Computed values

| crystal | symmetry | method | result |
|---|---|---|---|
| Pd15AuSn4 | P4/mmm | r²SCAN | DOS at the Fermi level (SOC included) 0.66 per eV per atom |
| LaIrPO | P4/nmm | r²SCAN | DOS at the Fermi level (SOC included) 0.28 per eV per atom; E_coh with spin-orbit coupling 6.29 eV per atom |
| TlPdTeO₆ | P3̄1c | r²SCAN | DOS at the Fermi level (SOC included) 0.39 per eV per atom |
| Sc7Sn3N2 | Cmmm | r²SCAN | DOS at the Fermi level (SOC included) 0.59 per eV per atom |
| Ge₄SbTe₅ | Immm | r2SCAN+rVV10 | DOS at the Fermi level (SOC included) 0.38 per eV per atom |
| Nb₁₂PtZn₃ | Pmmm | r²SCAN | DOS at the Fermi level (SOC included) 0.99 per eV per atom; E_coh with spin-orbit coupling 5.51 eV per atom |
| Nb₄SnGeB₂ | P6̄m2 | r²SCAN | DOS at the Fermi level (SOC included) 0.53 per eV per atom |
| Ag₂TeO₄ | Fddd | r²SCAN | DOS at the Fermi level (SOC included) 0.06 per eV per atom |